Simulation summary

Compound & Symmetry & Theory & Result \\
\hline
rhombohedral BaSr$_4$In$_2$ & No. 166 & r2SCAN meta-GGA & absorption of a small sphere in water (400 to 700 nm) 27 μm²/μm³; absorption of a small sphere in water (700 to 1350 nm) 6.8 μm²/μm³ \\
monoclinic TaW & No. 11 & r2SCAN meta-GGA & plasma frequency 7.19 eV; rms Fermi velocity 6.58 ×10⁵ m/s; resistivity times mean free path 7.07 ×10⁻¹⁶ Ω m²; lowest plasma frequency 6.80 eV; highest plasma frequency 7.74 eV; resistivity times mean free path along best axis 6.08 ×10⁻¹⁶ Ω m² \\